Simulation summary

| compound | space group | case | theory | remark | result |
|---|---|---|---|---|---|
| SrSn2Se3 | Immm, #71 | +2.4% uniaxial strain along [010] | HLE17 | - | theoretical E_gap 1.30 eV |
| Zn2GeSnAs4 | I-42m | - | MACE-MPA-0 (machine-learned potential) | - | arithmetic mean of the Voigt and Reuss shear moduli 25.18 GPa; Hill-averaged Young's modulus 66.29 GPa; elastic stiffness constant C11 79.96 GPa; elastic stiffness constant C12 48.63 GPa; elastic stiffness constant C13 49.38 GPa; elastic stiffness constant C33 86.79 GPa |
| Ti3NbW2Ag2 | Pmm2, #25 | at 3 GPa | r2SCAN | - | a-axis length 3.232 Å; b-axis length 6.434 Å; c-axis lattice parameter 6.328 Å; crystallographic density Dx 10.35 g/cm^3; average nearest-neighbour interatomic distance 2.730 Å; average distance from the Ti site to its 14 nearest neighbors 2.956 Å |
| TiTa5Ge3 | R3, #146 | +1.6% biaxial strain in the (0001) plane | HISS | - | theoretical E_gap 0.00 eV |
| TaO | P4/nmm, #129 | - | RPA@r2SCAN | - | ΔHf -1.79 eV atom⁻¹ |
| NiZn2Cu5 | Pmmm, #47 | - | PET-OMat-S (machine-learned potential) | without LO-TO splitting | top zone-centre optical mode 248 1/cm |
| CrCu2 | I4/mmm, #139 | - | PBEsol | not the ground state; doubtful | lowest optical phonon frequency at Γ (imaginary shown as negative) 143.4 1/cm |
| SnTe2 | Pa-3, #205 | - | r2SCAN | doubtful | electronic density of states near the Fermi level (within about 0.4 eV) 0.520 states/eV per atom |
| Co5PtAl6 | Cmmm, #65 | - | SCAN+rVV10 | doubtful: it includes the strain energy of another functional's geometry | ΔHf -0.79 eV atom⁻¹ |
| Ag3NbS3Se | R3m | - | PET-OMat-S (machine-learned potential) | - | elastic stiffness constant C44 16.54 GPa; VRH Poisson's ratio 0.284; speed of sound (longitudinal, polycrystalline) 3.038 km s⁻¹; shear sound speed (polycrystalline) 1.669 km s⁻¹; ΘD (elastic) 181.2 K |
| L12 VPd3 | - | +4.5% uniaxial strain along [001], other dimensions held | TPSS | doubtful | ⟨vF⟩ 2.304 10⁵ m/s |
| Mg2Ge2Sb3P | C2, #5 | - | PBEsol | - | ΔHf -0.09 eV atom⁻¹ |